First-principles data

| Compound | Symmetry | System | Theory | Remark | Result |
|---|---|---|---|---|---|
| baddeleyite-type hafnium dioxide | - | H at an interstitial site adjacent to Nb on the Hf site, net magnetization 0 μB (q = +2), 1 μB (q = +1), metastable geometry for q = +1 | hybrid DFT (HSE06) | the pair isn't bound at some charges | generalised configuration coordinate offset ΔQ between the +2 and +1 charge states 1.32 amu^½ Å; largest atomic displacement between the +2 and +1 charge states 0.11 Å |
| beta-trisilicon tetranitride | - | O at an interstitial site adjacent to P on the Si site, net magnetization 1 μB (q = -2), 0 μB (q = -3), metastable geometry for q = -3 | hybrid DFT (HSE06) | one charge is never the lowest (negative U) | generalised configuration coordinate offset ΔQ between the -2 and -3 charge states 8.20 amu^½ Å; largest atomic displacement between the -2 and -3 charge states 1.11 Å |
| zincblende gallium monoarsenide | - | missing Ga atom adjacent to Si on the As site, M_tot = 0 μ_B at q = 0, M_tot = 1 μ_B at q = -1 | HISS | it has rearranged away from the named sites; the same atoms are lower as another defect; one charge is never the lowest (negative U) | generalised configuration coordinate offset ΔQ between the 0 and -1 charge states 13.23 amu^½ Å; largest atomic displacement between the 0 and -1 charge states 1.73 Å |
| wurtzite gallium mononitride | P6₃mc | Ta at an interstitial site, M_tot = 0 μ_B at q = +5, M_tot = 1 μ_B at q = +4 | HISS | the same atoms are lower as another defect; an unsure charge correction | generalised configuration coordinate offset ΔQ between the +5 and +4 charge states 2.58 amu^½ Å; largest atomic displacement between the +5 and +4 charge states 0.14 Å |